Q: What does r²SCANh give for the lanthanum molybdenum oxide LaMoO4 in #15?
A: The ΔEf is -2.89 eV/atom.

Task: estimate the r2SCAN result for the potassium zinc selenide K6ZnSe4 in #186.
Answer: ΔEf -1.29 eV/atom

Task: estimate the r²SCAN+rVV10 result for the potassium mercury telluride K5Hg2Te5 in #12.
Answer: ΔEf -0.81 eV/atom

Task: estimate the r2SCAN result for the titanium bismuth telluride Ti3BiTe in #11.
Answer: ΔEf -0.46 eV/atom

Q: What does r2SCAN give for intermetallic Mn7Fe in #225?
A: The ΔEf is 0.06 eV/atom.

Q: What does r2SCAN give for HgGaSbTe in #160?
A: The ΔEf is -0.21 eV/atom.

Task: estimate the r2SCAN result for intermetallic Sc2Ni2Sn in #127.
Answer: ΔEf -0.59 eV/atom

Q: What does r2SCAN give for silver thioaluminate in #156?
A: The ΔEf is -0.84 eV/atom.

Q: What does r²SCAN+rVV10 give for the strontium lead oxide SrPbO2 in #15?
A: The ΔEf is -2.14 eV/atom.

Task: estimate the r2SCAN result for LiInSe2 in Pna21.
Answer: ΔEf -1.05 eV/atom

Task: estimate the r²SCAN+rVV10 result for the neodymium thorium arsenide NdTh2As3 in #71.
Answer: ΔEf -1.69 eV/atom

Task: estimate the r2SCAN result for intermetallic Fe3CoAl4 in #123.
Answer: ΔEf -0.30 eV/atom

Q: What does r2SCAN give for FeCo4Al in C2/m?
A: The ΔEf is -0.21 eV/atom.

Q: What does r²SCAN+U give for the nickel zirconium oxide Ni34Zr3O40 in #139?
A: The ΔEf is -1.45 eV/atom.

Q: What does r²SCAN+rVV10 give for Hg2CdTe2S in #44?
A: The ΔEf is -0.31 eV/atom.

Q: What does r2SCAN give for intermetallic Zr12Tl3Sn in #47?
A: The ΔEf is -0.23 eV/atom.

Q: What does r2SCAN give for intermetallic BaPd4Sn2 in #140?
A: The ΔEf is -0.66 eV/atom.

Task: estimate the r2SCAN result for intermetallic Hf2Co in #140.
Answer: ΔEf -0.21 eV/atom

Task: estimate the HSE06 result for wurtzite magnesium monoxide in #186.
Answer: ΔEf -2.71 eV/atom
In the lab, MgO (rock salt, Fm-3m) shows a formation enthalpy of -143.9 kcal/mol, or -3.12 eV/atom.

Task: estimate the r2SCAN result for intermetallic Ho4PdZn3 in #123.
Answer: ΔEf -0.55 eV/atom

Task: estimate the rev-vdW-DF2 result for 2H-tungsten(IV) telluride.
Answer: ΔEf -0.05 eV/atom
As measured, WTe2 (Pmn21) has a formation enthalpy of -38 kJ/mol (single crystal, 298.15 K, fluorine combustion calorimetry).

Task: estimate the r²SCAN+rVV10 result for Cd2GeS4 in I-4.
Answer: ΔEf -0.62 eV/atom

Q: What does r2SCAN give for In2Ge2O7 in P21 (no spin)?
A: The ΔEf is -1.83 eV/atom.

Task: estimate the r2SCAN result for FeSiB in #63.
Answer: ΔEf 0.06 eV/atom